Calculated properties

| Formula | Symmetry | Case | observed | Method | Remark | Result |
|---|---|---|---|---|---|---|
| alpha-KHF2 | - | +1.5% [100] uniaxial strain | - | GW (G0W0@PBE) | - | calculated band gap 10.97 eV |
| ordered In0.75Ga0.25 | Cmmm | -1.5% biaxial strain parallel to (100) | - | DFT-PBEsol | doubtful | mean carrier speed at the Fermi energy 11.56 10⁵ m/s; E_strained − E_unstrained 3.666 meV atom⁻¹ |
| ordered Hf0.5Zr0.5Mo2N3 | R3 | - | - | PET-OMat-S (machine-learned potential) | - | bulk elastic modulus 291 GPa |
| CrScH2 | Pmmm | +2% uniaxial deformation along [001], cell otherwise fixed | - | MACE-MPA-0 (machine-learned potential) | - | lowest zone-center optical phonon frequency (negative if imaginary) 142.7 cm-1 |
| Ge3Si | C2/m | +3% uniaxial strain along [001] | - | GFN1-xTB (tight binding) | - | mean atomic volume 24.0 Å^3/atom |
| hcp Au | - | (11-20) plane strained biaxially by +1.6%, remaining dimensions unchanged | - | EAM (force field) | - | E_strained − E_unstrained 9.724 meV atom⁻¹; average in-plane normal stress (+ tensile, − compressive) 5.527 GPa |
| Mo3HfN4 | P-3m1 | -3% biaxial strain parallel to (0001) | - | DFT-PBE | - | near-Fermi-level density of states (DOS, window half-width ≈ 0.2 eV) 0.359 states/eV per atom; E_strained − E_unstrained 38.39 meV atom⁻¹; average in-plane normal stress (+ tensile, − compressive) -20.17 GPa |
| NbVO4 | I4_1md | (001)-layered antiferromagnetic order | - | RPBE | doubtful: it includes the strain energy of another functional's geometry | energy difference E − EFM (reference initialized as FM) 119.3 meV per V atom |
| Hf2SnGeO8 | Immm | +1.2% uniaxial strain along [100] | - | DFT-PBEsol | - | lowest zone-center optical phonon frequency (negative if imaginary) 42.15 cm-1; ⟨ε∞⟩ 4.644; n∞ (orientational average) 2.155 |
| Zr | Fm-3m | - | - | DFT (r2SCAN) | - | near-Fermi-level density of states (DOS, window half-width ≈ 0.2 eV) 1.417 states/eV per atom; mean carrier speed at the Fermi energy 4.954 10⁵ m/s; energy per atom referenced to the P6/mmm structure 70.65 meV atom⁻¹ |
| MoCoZn2 | P4/mmm | - | - | RPBE | - | near-Fermi-level density of states (DOS, window half-width ≈ 0.2 eV) 1.006 states/eV per atom; mean carrier speed at the Fermi energy 2.664 10⁵ m/s; spin polarization P close to the Fermi level -51.13 %; max. atomic spin moment ms 1.555 μB |
| rock-salt LiBr | Fm-3m | - | density = 3.464 g/cm³ (298 K, given as specific gravity), a = 5.5 Å (rock-salt, powder X-ray diffraction) | DFT (r2SCAN) | - | crystallographic density Dx 3.550 g/cc; mean nearest-neighbor separation 2.728 Å; cell length a 5.457 Å; average Br-site bond length (6 nearest neighbors) 2.728 Å |